HfO₆Pb₂Sn in P4mm (+1% biaxial (001) strain at constant perpendicular cell length) was studied in DFT (PBEsol), where its energy relative to the unstrained cell equals 2.568 meV/atom and its mean in-plane stress, positive in tension equals 3.301 GPa.